Simulation summary

With r²SCAN, we obtain for B1 Cu2 In1 Se4 (I4̄, #82) a calculated energy band gap of 0.97 eV.